Simulation summary

Within ωB97M-V//ωB97X-D3(BJ), the gas-phase dissociative electron attachment e⁻ + GeMe2(NH2)2 → GeMe2(NH2)⁻ + NH2 (remark: not checked against measurements) is found to have a 0 K thermochemical threshold energy of 2.48 eV.
A Sn-for-Ga substitution (SnGa) in monoclinic Ga2O3 (octahedral Ga site, +1 charge state, free-carrier scattering neglected, defect concentration 1×10²⁰ cm⁻³, directionally averaged) was studied in PBEsol (partly with r2SCAN force constants) + T-matrix and Boltzmann transport (remark: the same calculation in r2SCAN missed its lab check on dopants that give free carriers; the defect's scattering is probably a little low), where its κL at 200 K equals 25.8 W/(m·K), its κL at 400 K equals 11.6 W/(m·K) and its κL at 600 K equals 7.61 W/(m·K).